compound & space group & case & method & remark & result \\
\hline
Mg$_{2}$MnTaN$_{4}$ & P2/m & - & r²SCAN with spin–orbit coupling & - & m$_{orb}$(Mn) for M ∥ [302] -0.014 μ_B; orbital moment μ$_{L}$ of Mn for b-axis magnetisation -0.013 μ_B \\
Bi2Te3 & P-3m1 & holes & HSE06 with spin–orbit coupling & - & Seebeck coefficient S at T = 900 K and doping concentration 1e+19 cm⁻³ -11 μV/K \\
LaYSb & P4/nmm & Sb-121 Moessbauer spectrometry & r²SCAN+rVV10 & - & Sb quadrupole coupling constant -0.98 mm/s; V$_{zz}$(Sb) 2.23 ×10²¹ V/m² \\
Sr$_{6}$Bi$_{2}$O$_{11}$ & P1 & conduction electrons & r²SCAN with spin–orbit coupling & - & Seebeck coefficient S at T = 300 K and doping concentration 1e+18 cm⁻³ -426 μV/K; Seebeck coefficient S at T = 300 K and doping concentration 1e+19 cm⁻³ -234 μV/K; Seebeck coefficient S at T = 300 K and doping concentration 1e+20 cm⁻³ -77 μV/K; Seebeck coefficient S at T = 300 K and doping concentration 1e+21 cm⁻³ -14 μV/K \\
SrAu4Sn12 & Im-3 & - & r²SCAN & - & V$_{zz}$(Au) 7.93 ×10²¹ V/m²; asymmetry parameter of the electric field gradient at Au 0.00; absolute value of the nuclear quadrupole coupling constant of gold 105 MHz; highest zero-field quadrupole resonance frequency of the Au nuclei 52.5 MHz \\
Mg$_{2}$Rh$_{5}$GeB$_{2}$ & P4/mbm & - & r²SCAN & - & CIELAB a* (+ red, − green) -1 \\
Zr$_{4}$AuGaC$_{2}$ & P-6m2 & - & r²SCAN & - & V$_{zz}$(Au) -27.1 ×10²¹ V/m²; asymmetry parameter of the electric field gradient at Au 0.00; absolute value of the nuclear quadrupole coupling constant of gold 358 MHz; highest zero-field quadrupole resonance frequency of the Au nuclei 179 MHz \\
KCo(SeO4)2 & P-3 & - & r²SCAN+U & - & ΔE$_{hull}$ 19 meV/atom; calculated density 3.82 g/cc \\
Ba$_{5}$Bi$_{2}$O$_{10}$ & Cc & holes & HSE06 with spin–orbit coupling & The holes are so heavy that they may hop rather than move in bands, which the calculation assumes & maximum S²σ/τ at 300 K 2.5 ×10¹⁰ W/(m K² s); maximum S²σ/τ at 600 K 3.8 ×10¹⁰ W/(m K² s); maximum S²σ/τ at 900 K 3.6 ×10¹⁰ W/(m K² s) \\
BaTi$_{4}$O$_{9}$ & Pmmn & Ba interstitial (Ba$_{i}$), in the growth limit that most favours this defect & r²SCAN with HSE06 band edges & further charges may be stable & defect formation enthalpy with the Fermi energy at midgap 0.52 eV \\
GeS & P6$_{3}$mc & - & r²SCAN+rVV10 & - & single-axis rms displacement u$_{rms}$ (Ge, 0 K) 0.052 Å; single-axis rms displacement u$_{rms}$ (S, 0 K) 0.059 Å \\
Rb$_{2}$AgAsS$_{4}$ & P-1 & - & r²SCAN with spin–orbit coupling & - & undoped thermopower at 900 K with ∇T along the direction of best electrical conduction -863 μV/K; intrinsic Seebeck coefficient along the second most conductive axis at 900 K -462 μV/K; thermopower S at 900 K (undoped, direction of third-highest electrical conductivity) -802 μV/K \\
M-type LuTaO$_{4}$ & - & missing O atom (VO), 8f site at (0.25, 0.47, 0.22) & r²SCAN with HSE06 band edges & - & E$_{CBM}$ - E(-/2-) 0.22 eV \\
InMo4S8 & F-43m & - & r²SCAN & - & electron DOS mass m$_{de}$ 12 m_e; N$_{c}$ at 300 K 1.1e+21 cm^-3; gap to the next-higher conduction band in the same spin channel 0.84 eV; energy of the opposite-spin conduction band minimum above the CBM 0.79 eV; hole DOS effective mass 11 m_e \\
DyOF & R-3m & interstitial F, in the growth that favours it most & r²SCAN with HSE06 band edges & - & formation energy E$_{f}$ of the defect with charge +3 for a Fermi level at the top of the valence band -0.93 eV; formation energy E$_{f}$ of the defect with charge +1 for a Fermi level at the top of the valence band 0.53 eV \\
Ba$_{3}$Nb$_{2}$O$_{8}$(0001) (R-3m) on an Al$_{4}$C$_{3}$(0001) (R-3m) substrate & - & - & r²SCAN+rVV10 & - & work of separation W$_{sep}$ 0.65 J/m^2; closest atomic contact across the interface 1.96 Å; dipole-induced potential shift at the interface -2.88 eV \\
Hf$_{4}$CoCu & P4/mmm & - & r²SCAN with spin–orbit coupling & - & orbital contribution to the Cu magnetic moment with spins oriented along the c axis 0.000 μ_B; Cu orbital magnetic moment (spin quantization axis along a) 0.002 μ_B \\
Rb$_{3}$Y$_{3}$NpS$_{8}$ & R-3m & - & r²SCAN+rVV10 & - & electron occupation of the 3p subshell per sulfur atom 4.8; normalized first moment of the occupied S 3p projected density of states about the VBM -1.81 eV \\
CrNi$_{6}$Au & P4/mmm & - & r²SCAN with spin–orbit coupling & - & orbital contribution to the Cr magnetic moment with spins oriented along the c axis 0.002 μ_B; Cr orbital magnetic moment (spin quantization axis along a) 0.009 μ_B \\
CaLa & P-3m1 & - & r²SCAN & - & absolute value of the nuclear quadrupole coupling constant of lanthanum 2.35 MHz; highest zero-field quadrupole resonance frequency of the La nuclei 0.505 MHz \\
Tl3Ca2HgF9 & P-3m1 & - & r²SCAN & - & absolute value of the nuclear quadrupole coupling constant of mercury 30.7 MHz; highest zero-field quadrupole resonance frequency of the Hg nuclei 15.3 MHz \\
BaAu$_{2}$In & P6$_{3}$/mmc & - & r²SCAN & - & absolute value of the nuclear quadrupole coupling constant of gold 334 MHz; highest zero-field quadrupole resonance frequency of the Au nuclei 167 MHz \\
anti-Th3P4-type La$_{4}$Bi$_{3}$ & - & - & r²SCAN+rVV10 & - & V$_{zz}$(La) -2.40 ×10²¹ V/m²; asymmetry parameter of the electric field gradient at La 0.00; absolute value of the nuclear quadrupole coupling constant of lanthanum 12.0 MHz; highest zero-field quadrupole resonance frequency of the La nuclei 2.56 MHz; V$_{zz}$(Bi) 15.7 ×10²¹ V/m²; asymmetry parameter of the electric field gradient at Bi 0.00 \\
InAlAs$_{2}$(001) contacted by Ca & - & - & r²SCAN with HSE06 band edges & this method failed a lab check: a barrier's change between two contacts on one III–V crystal; this method failed a lab check: a barrier's change between two nitrides or other such compounds on Si or Ge & n-type SBH 0.09 eV; p-type SBH 1.27 eV \\